Simulation summary

Q: What does DFT-r2SCAN give for HfTi2W3N6 (P3m1)?
A: The ΔHf is -1.0 eV per atom.